{"formula": "Mg4SnSi3N8", "sg": "R3m", "xc": "HSE06", "remark": "doubtful: it includes the strain energy of another functional's geometry", "E_mix (ref. MgSnN2 and MgSiN2, both R3m) [meV atom⁻¹]": 16.81}